First-principles data

Within SevenNet-l3i5 (machine-learned potential), N3OS2Sc6 [C2/m] is found to have a mean atomic volume of 13.4 Å³/atom.